Computed values

formula	symmetry	functional	result
LaRh2B2P	I4/mmm	DFT-PBEsol	incompressibility 158 GPa
CaLiYIn	F-43m	SevenNet-l3i5 (machine-learned potential)	heat of formation -0.31 eV atom⁻¹